DFT results

[PBEsol] (100)-oriented Rb2CdCl4 surface (#139), 10.4 Å film: surface energy γ = 0.15 J/m2